Simulation summary

Formula; Space group; Case; Theory; Remark; Result
monoclinic HfO2; P21/c, no. 14; In–vacancy complex (In_{Hf}–V_{O}), 3-fold Hf-coordinated O site, mean distance 2.08 Å, total magnetic moment 1 μB for q = 0 and 0 μB for q = -1; HISS; "one charge is never the lowest (negative U); the host also self-traps holes; such values missed their lab check"; "vertical optical emission energy, defect to valence band, charge -1 before capture 2.36 eV; E_opt (vertical), hole photoionization to the valence band from charge 0 5.58 eV"
GaN; -; N-on-Ga antisite defect, N↑ − N↓ equivalent to 1 μB at q = +3 and 0 μB at q = +2; HSE06; such energies were too low in their lab check; "vertical emission energy for recombination of a conduction band electron with the defect in charge state +3 2.21 eV; E_opt (vertical), hole photoionization to the valence band from charge +3 1.00 eV"
monoclinic ZrO2; P21/c; Co on Zr's site, net spin 4 μB at charge -1 and 3 μB at charge -2; DD-r2SCAN; "the host also self-traps holes; such values missed their lab check"; "vertical optical emission energy, defect to valence band, charge -2 before capture 1.43 eV; E_opt (vertical), hole photoionization to the valence band from charge -1 3.48 eV"
Si; -; S on a lattice site, N↑ − N↓ equivalent to 1 μB at q = +1 and 0 μB at q = 0; HISS; such values missed their lab check; "vertical emission energy for recombination of a conduction band electron with the defect in charge state +1 0.20 eV; vertical photoionization energy for electron emission from charge state 0 0.24 eV; vertical optical emission energy, defect to valence band, charge 0 before capture 1.17 eV; E_opt (vertical), hole photoionization to the valence band from charge +1 1.21 eV"
4H-SiC; P63mc; Mo on Si's site, on the quasi-cubic site of Si, net spin 0 μB at charge +2 and 1 μB at charge +1; r2SCAN; such energies were too low in their lab check; "vertical emission energy for recombination of a conduction band electron with the defect in charge state +2 1.98 eV; vertical photoionization energy for electron emission from charge state +1 2.58 eV; E_opt (vertical), hole photoionization to the valence band from charge +2 0.62 eV"
InGaZnO4; P2/m, no. 10; Os dopant on a Ga site, ordered cations, spin moment of 1 μB in the +2 charge state and 0 μB in the +1 charge state; HISS; "the spin is unsure; such values missed their lab check"; "vertical emission energy for recombination of a conduction band electron with the defect in charge state +2 0.65 eV; vertical photoionization energy for electron emission from charge state +1 2.70 eV; vertical optical emission energy, defect to valence band, charge +1 before capture 1.34 eV; E_opt (vertical), hole photoionization to the valence band from charge +2 3.40 eV"
beta-Si3N4; P63/m, no. 176; B dopant on a Si site, N↑ − N↓ equivalent to 1 μB at q = 0 and 0 μB at q = -1; r2SCAN; such energies were too low in their lab check; "vertical emission energy for recombination of a conduction band electron with the defect in charge state 0 3.90 eV; E_opt (vertical), hole photoionization to the valence band from charge 0 1.08 eV"
α-quartz SiO2; P3221; interstitial O, net spin 1 μB at charge +1 and 0 μB at charge 0, in a metastable form at charge +1; HISS; such values missed their lab check; "vertical emission energy for recombination of a conduction band electron with the defect in charge state +1 5.25 eV; E_opt (vertical), hole photoionization to the valence band from charge +1 3.73 eV"
alpha-Al2O3; R-3c; interstitial Au, net spin 1 μB at charge +2 and 0 μB at charge +1; r2SCAN; "the same atoms are lower as another defect; it has rearranged away from the named sites; such energies were too low in their lab check"; "vertical emission energy for recombination of a conduction band electron with the defect in charge state +2 3.39 eV; vertical photoionization energy for electron emission from charge state +1 6.17 eV; vertical optical emission energy, defect to valence band, charge +1 before capture 0.98 eV; E_opt (vertical), hole photoionization to the valence band from charge +2 3.76 eV"
zinc-blende Si0.5Ge0.5; -; Cr dopant on a Si site, ordered alloy, total magnetic moment 2 μB for q = 0 and 3 μB for q = -1; HSE06; "may be a broken-symmetry spin state; such energies were too low in their lab check"; "vertical emission energy for recombination of a conduction band electron with the defect in charge state 0 0.33 eV; vertical photoionization energy for electron emission from charge state -1 0.60 eV; vertical optical emission energy, defect to valence band, charge -1 before capture 0.49 eV; E_opt (vertical), hole photoionization to the valence band from charge 0 0.76 eV"
zinc-blende GaAs; F-43m; Pt on Ga's site, net spin 2 μB at charge +1 and 3 μB at charge 0; r2SCAN; "the spin is unsure; such energies were too low in their lab check"; "vertical emission energy for recombination of a conduction band electron with the defect in charge state +1 0.73 eV; vertical photoionization energy for electron emission from charge state 0 0.87 eV; vertical optical emission energy, defect to valence band, charge 0 before capture 0.08 eV; E_opt (vertical), hole photoionization to the valence band from charge +1 0.23 eV"